Computed values

FeCo4 (P-3m1) by r²SCAN → density of electronic states g(E) within roughly 0.2 eV on either side of the Fermi level 0.599 states/eV per atom, DOS spin polarization near EF -58.17 %, max. atomic spin moment ms 2.844 μ_B
MgHfTiAg (#35) by TM → density of electronic states g(E) within roughly 0.4 eV on either side of the Fermi level 0.653 states/eV per atom
ScRhAu₂ (#139), hafnium replacing scandium, sublattice concentration 1/9 by PBEsol → density of electronic states g(E) within roughly 0.4 eV on either side of the Fermi level 0.418 states/eV per atom
In2Ga6N7As (P3m1), neutral In vacancy (site 1 of 2), 48-atom cell, from the pure elements by N12 (remark: doubtful: it includes the strain energy of another functional's geometry) → ΔEf 4.57 eV
UCdO4 (Cmmm), (010) surface, 3.5 Å film by r²SCAN → surface formation energy 0.46 J m⁻²
PdAg₂GaF₆ (#2), (110)-oriented surface, film 6.5 angstroms in thickness by PBEsol+DMFT → largest long-lived d-shell local moment in the paramagnetic state 0.935 μ_B, largest instantaneous d-shell magnetic moment 1.027 μ_B
NbPO₅ (#129), tin replacing niobium, sublattice concentration 1/4 by HSE06 → computed maximum bandgap in the neighbourhood of the Fermi energy 3.290 eV, computed energy of the lowest unoccupied state relative to the highest occupied state 1.471 eV, total spin moment per cell 1 μ_B, max. atomic spin moment ms 0.745 μ_B
In₆N₂PAs₃ (#1), neutral phosphorus-on-nitrogen antisite (site 2 of 2), pure-element reservoirs, 24-atom supercell by PBEsol → ΔEf -1.12 eV
Co₆Pd (#139) by PBEsol → computed electronic band gap 0.00 eV
RuRh₄ (#12) by HSE06 → computed electronic band gap 0.00 eV
Cd26FeS27 (Fm-3m) by r²SCAN (remark: doubtful: the moment doesn't fit the electron count, so bands are partly filled on this k-mesh) → max. atomic spin moment ms 3.853 μ_B
Sc₄Pd₂Al (#166) by PBEsol+DMFT → computed electronic band gap 0.00 eV